First-principles data

Task: estimate the r²SCAN+rVV10 result for neutral antisite Y on the Co sublattice (YCo) in intermetallic Y$_{3}$Fe$_{2}$Co$_{6}$Ni [#12] (36-atom cell).
Answer: electronic DOS in a window of about ±0.4 eV centered on the Fermi energy 0.847 states/eV per atom, near-E$_{F}$ spin polarization -46.53 %, net spin magnetic moment per cell 37.37 Bohr magnetons and largest local magnetic moment (spin contribution) 2.853 Bohr magnetons

Task: estimate the HSE06 result for a neutral Sc vacancy in Sc2Zn2Sn [P4/mbm] (30-atom cell).
Answer: electronic DOS in a window of about ±0.4 eV centered on the Fermi energy 0.410 states/eV per atom

Q: What does r2SCAN give for O-site B (BO) in lanthanum bismuth oxide (La$_{2}$BiO$_{2}$) [#139] (1 in 10)?
A: The electronic DOS in a window of about ±0.4 eV centered on the Fermi energy is 0.211 states/eV per atom.

Q: What does HSE06 give for intermetallic LaCo$_{4}$Al [#187] (remark: doubtful: the cell isn't fully relaxed)?
A: The electronic DOS in a window of about ±0.4 eV centered on the Fermi energy is 0.509 states/eV per atom, the near-E$_{F}$ spin polarization is -28.72 % and the largest local magnetic moment (spin contribution) is 2.195 Bohr magnetons.

Q: What does PBEsol give for MgZrRuRh [P4mm]?
A: The electronic DOS in a window of about ±0.4 eV centered on the Fermi energy is 0.491 states/eV per atom.

Task: estimate the HSE06 result for Pt substituting for Pd in B2 PdCu [Pm-3m] (1 in 16).
Answer: electronic DOS in a window of about ±0.4 eV centered on the Fermi energy 0.403 states/eV per atom

Task: estimate the HSE06 result for neutral antisite Pd on the Mg sublattice (PdMg) in Mg$_{3}$Y$_{3}$PdCuAl [#143] (27-atom cell).
Answer: electronic DOS in a window of about ±0.4 eV centered on the Fermi energy 0.608 states/eV per atom

Q: What does rVV10 give for SnZrNb2S8 [P2/m]?
A: The electronic DOS in a window of about ±0.4 eV centered on the Fermi energy is 0.458 states/eV per atom.